Calculated properties

[r²SCAN] Co2HfSi2 [I4/mmm]: volume = 13.2 Å^3/atom
[PBE] trigonal MoW2N3 [P3m1], +2% biaxial strain in the (0001) plane, other dimensions held: mean density of states in a window of roughly ±0.4 eV centred on EF = 0.738 states/eV per atom, half-trace of the in-plane stress tensor (compression negative) = 10.18 GPa
[PBEsol] tetragonal IrTaBa2O6 [P4/mmm], +4.5% biaxial strain in the (001) plane, other dimensions held: mean density of states in a window of roughly ±0.2 eV centred on EF = 0.415 states/eV per atom, strain energy = 64.85 meV atom⁻¹, half-trace of the in-plane stress tensor (compression negative) = 15.33 GPa
[PBE] trigonal RhRu5 [P-3m1], +2.4% biaxial strain in the (0001) plane: unit-cell parameter a = 2.788 Å, lattice constant c = 25.44 Å, density = 11.79 g/cm3, mean nearest-neighbor separation = 2.648 Å, shortest Rh–neighbor distance in the first coordination shell = 2.690 Å, largest Rh–ligand distance in the first coordination shell = 2.788 Å
[PBE] cubic GaNi4CuSe8 [F-43m]: mean density of states in a window of roughly ±0.4 eV centred on EF = 0.585 states/eV per atom
[rSCAN] tetragonal TaHf2C3 [I4/mmm]: volume = 12.0 Å^3/atom
[PBE] orthorhombic ScGe2NbO6 [Amm2], -1% biaxial strain in the (001) plane: unit-cell parameter a = 7.847 Å, lattice parameter b = 5.824 Å, lattice constant c = 6.089 Å, density = 4.525 g/cm3, mean nearest-neighbor separation = 1.927 Å, shortest Nb–neighbor distance in the first coordination shell = 1.823 Å
[LDA] tetragonal TaScPb2O6 [P4/mmm]: shear modulus (VRH average) = 90.93 GPa, Hill-averaged Young's modulus = 235.2 GPa, elastic stiffness constant C11 = 375.2 GPa, elastic stiffness constant C12 = 104.7 GPa, elastic stiffness constant C13 = 102.7 GPa
[PBEsol] trigonal Zn2CdMgS4 [P3m1], +1.5% biaxial strain in the (0001) plane: volume = 21.7 Å^3/atom
[PBE+D3(BJ)] monoclinic PtZrS4 [P2/m]: volume = 19.7 Å^3/atom
[PBEsol] rhombohedral VCrO3 [R3c] (remark: doubtful: two programs disagree under PBEsol): volume = 9.7 Å^3/atom
[PET-MAD-S 1.6 (machine-learned potential)] rhombohedral ordered Ta0.5Nb0.5Si [R-3m]: volume = 16.7 Å^3/atom
[PBEsol] rhombohedral Tl3SbS3 [R3m], +2.25% uniaxial strain along [11-20] (remark: doubtful): direction-averaged optical dielectric constant = 11.39, orientationally averaged refractive index in the long-wavelength limit = 3.374
[r²SCAN] BiSb3Se3Te3, sheet: ionization potential (IP) = 5.34 eV
[LDA] CsRbSnF6 [P3m1], +1% biaxial strain in the (10-10) plane: strain energy = 0.655 meV atom⁻¹, half-trace of the in-plane stress tensor (compression negative) = 0.647 GPa
[PBE] hexagonal GaInCu2O4 [P-6m2], +1.5% uniaxial strain along [0001]: average strain perpendicular to the loading direction = -0.547 %